First-principles data

a Si vacancy near the interface of Si3N4 on Si(001), 3.8 Å into the Si from interface 1 by TASK (remark: one site in one model; the defect moves or rebonds away from this site; includes a wider rearrangement of the stack; its rebonding leaves an atom further out short of a bond; the same calculation in HSE06 missed its lab check) -> trap energy E_T − E_V for the -1/-2 transition, referenced to the Si valence band 0.70 eV